Calculated properties

compound & symmetry & case & method & remark & electron band mass [mₑ] \\
\hline
Al2TaNbO8 & P2 & - & mBJ & - & 2.77 \\
ordered Rb$_{0.5}$K$_{0.5}$CuH$_2$ & #216 & - & MN12-L & - & 0.26 \\
GaAl2BN4 & I-4 & - & WC & - & 0.45 \\
Ba$_2$CaGeTe$_4$ & #10 & - & PBEsol & - & 0.40 \\
CaSnO3 & Cmcm & - & mBEEF & - & 0.37 \\
Mo2O2ICl7 & P1 & - & rev-vdW-DF2 & - & 1.26 \\
BiTe$_2$ & #12 & two-dimensional crystal, 3L & r²SCAN+rVV10 & doubtful & 0.42 \\
InAlS3 & C2/m & - & r²SCAN+D3(BJ)-ATM & - & 0.30 \\
Cs2Cd2OSe2 & C2/m & - & r²SCAN+D4 & - & 0.25 \\
ordered In$_{0.5}$Ga$_{0.5}$Se & #156 & two-dimensional crystal, 1L & LDA & - & 0.15 \\
CaMg2Hg3O6 & C2/m & - & r²SCAN & doubtful & 0.51 \\
Y$_2$CI$_2$ & #166 & two-dimensional crystal, 2L & r²SCAN+D3(BJ) & - & 0.36 \\